cubic lead(II) zirconate (Pm-3m, cubic), keeping the PbTiO3 lattice | PBEsol | calculated band gap: 2.36 eV
O3-nickel(IV) oxide, +2.4% (0001) biaxial strain | LDA | energy relative to the unstrained cell: 14.95 meV/atom | mean in-plane stress, positive in tension: 9.595 GPa